First-principles data

crystal; symmetry; system; method; bulk modulus [GPa]
rhombohedral BaIn2O4; R-3m; -; HSE06+D3; 99
tetragonal CuPdSn4; P4/mmm; constrained to the PdAgSn4 lattice; PBEsol; 58